DFT results

porous organosilicate glass (SiCOH) with a CH3:Si ratio of 2:3 (Si27C18O45H54 model), one Ar atom, at one supercell's bottleneck, with a closest Ar–H contact of 2.98 Å and its centre 2.87 Å from the nearest atom of the empty host by rev-vdW-DF2 on r2SCAN+rVV10 geometries (remark: not checked against measurements; the glass is a bond-switching model; the top is approximate, as no saddle converged) → permeation energy barrier ΔE_perm (top of the easiest pathway through the glass, with the free gas as zero) -0.10 eV, diffusion barrier (highest point on the lowest-barrier path through the glass, relative to the lowest-energy site) 0.06 eV
SiO2 (amorphous, ordinary density, from bond switching), one Ar atom, passing through a ring of 8 Si and 8 O at one periodic cell's bottleneck, centred 2.03 Å from the nearest atom of the undisturbed structure, closest contact 2.62 Å between Ar of the gas and O of the glass by PBE0-D3(BJ) on r2SCAN+rVV10 geometries (remark: the same calculation in r2SCAN+rVV10 missed its lab check on average over such films; the glass is a bond-switching model) → permeation energy barrier ΔE_perm (top of the easiest pathway through the glass, with the free gas as zero) 1.30 eV, diffusion barrier (highest point on the lowest-barrier path through the glass, relative to the lowest-energy site) 1.53 eV
amorphous SiOCN with 11% H (modelled as Si40O40N18C10H14), one Xe atom by r2SCAN on r2SCAN+rVV10 geometries (remark: not checked against measurements; the glass is a bond-switching model) → 5-cell median of the bottleneck energy on the easiest permeation path through the glass, relative to the permeant in vacuum 2.78 eV, overall diffusion barrier along the optimal minimum-energy path (MEP) through the glass, referenced to the lowest-energy site (5-cell median) 2.79 eV
hydrogenated amorphous carbon (a-C:H) with 36% H (modelled as C96H54), one HCl molecule, at one cell's bottleneck, centred 1.69 Å from the nearest atom of the undisturbed glass, closest contact H to H 2.07 Å by rev-vdW-DF2 on r2SCAN+rVV10 geometries (remark: not checked against measurements; the glass is a bond-switching model; for the intact gas, which may also react with the glass) → permeation energy barrier ΔE_perm (top of the easiest pathway through the glass, with the free gas as zero) 1.88 eV, diffusion barrier (highest point on the lowest-barrier path through the glass, relative to the lowest-energy site) 2.48 eV
BPSG (Si28B6P4O75 model, Si:B:P = 14:3:2), one triplet O2 molecule by PBE0-D3(BJ) on r2SCAN+rVV10 geometries (remark: not checked against measurements; the glass is a bond-switching model; the search can miss sites where the gas takes an electron or reacts) → 5-cell median of the bottleneck energy on the easiest permeation path through the glass, relative to the permeant in vacuum 0.69 eV, overall diffusion barrier along the optimal minimum-energy path (MEP) through the glass, referenced to the lowest-energy site (5-cell median) 0.83 eV
phosphorus-doped oxide (PSG) with 1 P per 8 Si (Si32P4O74 cell), one H2O molecule, single-cell bottleneck in a ring containing 8 silicon, 1 phosphorus and 9 oxygen atoms, center-to-nearest-atom distance 2.15 Å in the pristine glass, closest approach 1.78 Å between H and O by rev-vdW-DF2 on r2SCAN+rVV10 geometries (remark: not checked against measurements; the glass is a bond-switching model) → permeation energy barrier ΔE_perm (top of the easiest pathway through the glass, with the free gas as zero) 0.33 eV, diffusion barrier (highest point on the lowest-barrier path through the glass, relative to the lowest-energy site) 0.86 eV
a-Si4O5N2, one HCl molecule by PBE0-D3(BJ) on r2SCAN+rVV10 geometries (remark: not checked against measurements; a learned potential made the glass; for the intact gas, which may also react with the glass; in some cells a lower path may be missing, or the top is approximate, as no saddle converged) → 5-cell median of the bottleneck energy on the easiest permeation path through the glass, relative to the permeant in vacuum 2.68 eV, overall diffusion barrier along the optimal minimum-energy path (MEP) through the glass, referenced to the lowest-energy site (5-cell median) 2.86 eV
amorphous Si36F8O68 representing fluorosilicate glass (SiOF) with 7 at.% F, one NO molecule, at the bottleneck of one cell, in a ring of 9 Si and 9 O atoms, centered 1.58 Å from the nearest atom of the unperturbed glass, shortest contact N–F 2.38 Å by r2SCAN on r2SCAN+rVV10 geometries (remark: not checked against measurements; the glass is a bond-switching model; the search can miss sites where the gas takes an electron or reacts; a lower path may be missing) → permeation energy barrier ΔE_perm (top of the easiest pathway through the glass, with the free gas as zero) 0.84 eV, diffusion barrier (highest point on the lowest-barrier path through the glass, relative to the lowest-energy site) 0.98 eV
a-ZrO2, one N2 molecule, passing through a ring of 5 Zr and 5 O at one periodic cell's bottleneck, centred 1.2 Å from the nearest atom of the undisturbed structure, closest contact 2.21 Å between N of the gas and O of the glass by rev-vdW-DF2 on r2SCAN+rVV10 geometries (remark: not checked against measurements; a learned potential made the glass; bonds of the glass change; for the intact gas, which may also react with the glass) → permeation energy barrier ΔE_perm (top of the easiest pathway through the glass, with the free gas as zero) 4.74 eV, diffusion barrier (highest point on the lowest-barrier path through the glass, relative to the lowest-energy site) 3.67 eV
hydrogenated amorphous silicon nitride (SiN:H) with 20% H (modelled as Si44N62H26), one triplet O2 molecule by r2SCAN+rVV10 (remark: not checked against measurements; the glass is a bond-switching model; the search can miss sites where the gas takes an electron or reacts; for the intact gas, which may also react with the glass; may be too low, as a cell with no path isn't counted; in some cells the gas is partly an ion, which semilocal DFT favours, or some of the gas's spin passes to the glass) → 4-cell median of the bottleneck energy on the easiest permeation path through the glass, relative to the permeant in vacuum 1.85 eV, E_perm incl. ZPE (top of easiest path through the glass vs. free gas, median of 4 cells) 1.90 eV, overall diffusion barrier along the optimal minimum-energy path (MEP) through the glass, referenced to the lowest-energy site (4-cell median) 1.81 eV, E_diff incl. ZPE (top of easiest path through the glass vs. lowest site, median of 4 cells) 1.83 eV
hydrogenated amorphous silicon carbonitride (SiCN:H) with 21% H (modelled as Si46N32C26H28), one Kr atom, at one cell's bottleneck, in a ring of 6 Si, 3 C and 3 N atoms, centred 0.7 Å from the nearest atom of the undisturbed glass, closest contact Kr to H 2.34 Å by r2SCAN on r2SCAN+rVV10 geometries (remark: not checked against measurements; the glass is a bond-switching model; bonds of the glass change) → permeation energy barrier ΔE_perm (top of the easiest pathway through the glass, with the free gas as zero) 5.51 eV